Formula; Case; Theory; Result
gaseous WF5(NiPr2)⁻; doublet, anion of: (diisopropylamido)pentafluorotungsten; ωB97X-D3(BJ); "stockholder (Hirshfeld) charge on W 0.68 e; algebraically smallest Hirshfeld charge of an individual fluorine atom -0.34 e; highest net charge on an individual fluorine atom from Hirshfeld population analysis -0.25 e; Hirshfeld group charge of the N(i-Pr)₂ ligand -0.30 e; Hirshfeld spin population on the W atom 0.79; lowest Hirshfeld atomic spin density among the F atoms 0.02"
gaseous WOCl4(py)⁺; doublet, cation of: tetrachlorooxo(pyridine)tungsten; ωB97X-D3(BJ); "stockholder (Hirshfeld) charge on W 0.68 e; stockholder (Hirshfeld) charge on O -0.20 e; algebraically smallest Hirshfeld charge of an individual chlorine atom 0.00 e; highest net charge on an individual chlorine atom from Hirshfeld population analysis 0.05 e; HPA charge on the py ligand 0.42 e; Hirshfeld spin population on the W atom 0.01"
gaseous WOCl4(thf); name: tetrachlorooxo(tetrahydrofuran)tungsten; ωB97X-D3(BJ); "stockholder (Hirshfeld) charge on W 0.64 e; Hirshfeld atomic charge of the terminal O on the W centre -0.23 e; Hirshfeld charge on each Cl atom -0.15 e; net Hirshfeld charge of the tetrahydrofuran ligand 0.18 e"